DFT results

With RPBE, we obtain for Sn (elemental tin) (Fm-3m) (remark: doubtful: it includes the strain energy of another functional's geometry) an energy relative to the β-tin structure of 48.49 meV/atom.